{"compound": "WAl4", "space_group": "Cm, monoclinic", "system": "+0.5% uniaxial strain along [001]", "method": "PET-OMAD-S (machine-learned potential)", "elastic strain energy [meV/atom]": 0.247, "stress along the uniaxial loading direction (positive for tension) [GPa]": 0.984}